DFT results

## YAB (YAl$_{3}$(BO$_{3}$)$_{4}$)
r2SCAN results
Fröhlich coupling constant α$_{h}$: 15
electron Fröhlich coupling constant: 6.5